First-principles data

Ag2BiInS4 in #31, Hg substituting for In, site fraction 1/4
functional: BEEF-vdW
remark: doubtful: it includes the strain energy of another functional's geometry
substitution energy: 2.1 eV

In4Al3Sb7 in #44, Hg substituting for In (site 2 of 2), site fraction 1/8
functional: r2SCAN meta-GGA
substitution energy: 1.1 eV

SbBO3, Ti substituting for Sb in a sheet, site fraction 1/6
functional: r²SCAN+D3(BJ)
substitution energy: -3.1 eV

full-Heusler Co2FeAl, Li substituting for Fe, site fraction 1/8
functional: DFT-LDA
remark: doubtful: it includes the strain energy of another functional's geometry
substitution energy: 0.2 eV

GaI2 in C2/m, Si substituting for Ga, 1 in 8
functional: r²SCAN+D3(BJ)
remark: doubtful: it includes the strain energy of another functional's geometry
substitution energy: 1.8 eV

Ba3ZrRu2O9 in #194, Sn substituting for Ru, site fraction 1/4
functional: BEEF-vdW
remark: doubtful: it includes the strain energy of another functional's geometry
substitution energy: -1.3 eV

BTO in #20, Ni substituting for Ti (site 1 of 2), site fraction 1/6
functional: HSE06 hybrid DFT
substitution energy: 9.0 eV

Sc2SbBi in Pbcm, Se substituting for Bi, 1 in 8
functional: r2SCAN meta-GGA
substitution energy: -1.8 eV

Ti4CoSn in #124, Al substituting for Sn, site fraction 1/4
functional: r2SCAN meta-GGA
substitution energy: -0.5 eV

MnFePtNi5 in Pmmm, Re substituting for Mn, 1 in 4
functional: GGA-PBEsol
substitution energy: 0.8 eV

MgSnPAs in #24, In substituting for Mg, site fraction 1/10
functional: PET-OMAD-S (machine-learned potential)
substitution energy: 0.5 eV

CsGaSe2 in #15, Bi substituting for Se, site fraction 1/16
functional: SOGGA11
remark: doubtful: it includes the strain energy of another functional's geometry
substitution energy: 2.8 eV